Computed values

Compound  System  Functional  Remark  Result
one additional Cl atom incorporated in an amorphous Ti37Al27C36 matrix  in one cell, at the most stable site, with nearby atoms Ti 2.46, Ti 2.54, Ti 2.57, Ti 2.75, Ti 2.95 Å away, without zero-point energy  PBEsol on rescaled r2SCAN geometries  not checked against measurements; a site's energy may be too low, if the glass itself settled; a most stable site has a host atom moved to another place, and a lower one may have been missed; a learned potential made the glass  energy change per atom on dissolving from Cl2 gas into the most stable site -0.47 eV
one additional F atom incorporated in an amorphous Ti35Al15N50 matrix  in one cell, at the most stable site, with nearby atoms Al 1.77, Ti 2.05, Al 2.61 Å away, without zero-point energy  PBEsol on rescaled r2SCAN geometries  not checked against measurements; a most stable site has a host atom moved to another place, and a lower one may have been missed; a learned potential made the glass  energy change per atom on dissolving from F2 gas into the most stable site -5.17 eV
one additional N atom incorporated in an amorphous W36Si14N50 matrix  in one cell, at the most stable site, with nearby atoms Si 1.77, W 2.09, W 2.29, W 2.32 Å away, without zero-point energy  PBEsol on rescaled r2SCAN geometries  not checked against measurements; a learned potential made the glass  energy change per atom on dissolving from N2 gas into the most stable site -1.93 eV
an extra O atom in amorphous Ni55W45  in one cell, at the most stable site, with nearby atoms W 2.06, W 2.19, W 2.21, W 2.23, W 2.46 Å away, without zero-point energy  PBEsol on rescaled r2SCAN geometries  not checked against measurements; the glass itself settled at a site, which makes this unsure; a cell of the glass isn't fully settled; a most stable site has a host atom moved to another place, and a lower one may have been missed; a learned potential made the glass  energy of solution per solute atom at the most favorable site with respect to gas-phase triplet O2 -2.71 eV
one additional F atom incorporated in an amorphous W2C matrix  in one cell, at the most stable site, with nearby atoms W 2.22, W 2.22, W 2.31, W 2.49 Å away, without zero-point energy  r²SCAN  not checked against measurements; the glass itself settled at a site, which makes this unsure; a most stable site has a host atom moved to another place, and a lower one may have been missed; the search's rougher settings may have chosen the wrong site or path; a learned potential made the glass  energy change per atom on dissolving from F2 gas into the most stable site -2.31 eV
one additional Br atom incorporated in an amorphous W2N matrix  in one cell, at the most stable site, with nearby atoms W 2.55, W 2.68, W 2.73, N 2.89, W 2.93, W 2.95, W 3.21 Å away, without zero-point energy  PBEsol on rescaled r2SCAN geometries  not checked against measurements; a site's energy may be too low, if the glass itself settled; a most stable site has a host atom moved to another place, and a lower one may have been missed; a learned potential made the glass  energy change per atom on dissolving from Br2 gas into the most stable site 0.84 eV
one additional S atom incorporated in an amorphous Ti35Si22N43 matrix  in one cell, at the most stable site, with nearby atoms Ti 2.44, Ti 2.48, Ti 2.51, Ti 2.56, N 2.72, Ti 2.77 Å away, without zero-point energy  r²SCAN  not checked against measurements; the glass itself settled at a site, which makes this unsure; a most stable site has a host atom moved to another place, and a lower one may have been missed; a learned potential made the glass  energy of solution per solute atom at the most favorable site with respect to gas-phase triplet S2 -2.06 eV
an extra He atom in amorphous Ti35Si22N43  in one cell, at the most stable site, with nearby atoms N 2.62, N 2.73, Si 2.91, Ti 3.01, Ti 3.07, Ti 3.52, Ti 3.65 Å away, without zero-point energy  RPBE on rescaled r2SCAN geometries  not checked against measurements; a lowest site has an imaginary mode, so a lower one may exist; a learned potential made the glass  minimum solution energy per He atom, referenced to gaseous He 0.27 eV